DFT results

gas-phase dissociation GaMe3(thf)⁺ → GaMe3 + THF⁺, thf: tetrahydrofuran / ωB97M-V//ωB97X-D3(BJ) (remark: not checked against measurements) / dissociation energy at 0 K 2.24 eV
near-interfacial As vacancy in the Al₂O₃/InAs(001) heterostructure (In-terminated substrate), 5.1 Å deep in InAs, measured from interface 1 (upper cation-terminated (001) face of InAs against Al₂O₃), 4 In neighbours / TASK (remark: one site in one model; the same calculation in HSE06 missed its lab check) / effective correlation energy U for defect charge q = 0 -0.06 eV / effective correlation energy U for defect charge q = -1 0.66 eV